Calculated properties

[r2SCAN] Cs2Tl3Cl5 [C2/m], (100) face, 6.7 Å thick film: electron affinity = 1.6 eV